Calculated properties

When MgZrNi [P6̄2m, hexagonal] is calculated with PBEsol+DMFT, the max. long-lived d moment (PM state) is 0.045 μB, the largest equal-time local magnetic moment of any d shell is 1.032 μB and the m*/m_band is 1.064.
When V_Ag× in Rb₂AgBr₃ [Pnma, orthorhombic] (48-atom cell, from the pure elements) is calculated with GGA-PBEsol, the E_form is 1.28 eV.
We ran AM05 on the (100) surface of Fe5B2 [Cmmm] (7.2 Å film) and found that its density of states within about 0.2 eV of the Fermi energy is 0.863 states/eV per atom, its spin polarisation near the Fermi level is -43.59 % and its highest spin magnetic moment among all atomic sites is 3.033 μB.
When Pt_Pd in SrCa₂Pd₂ [P4/mbm, tetragonal] (1 in 12) is calculated with PET-OMat-S (machine-learned potential), the substitution energy is -0.54 eV.